DFT results

adsorbate-free W(110), surface W atom (bonded to H and 10 W; level with the adsorbate-free surface's top heavy atom) beside intact adsorbed acetone, coverage = 0.88/nm2 by r²SCAN on r²SCAN+rVV10 geometries => Bader effective charge of tungsten in the ground state 0.02 e, net Bader charge of the core-ionized tungsten atom, core-hole charge included -0.54 e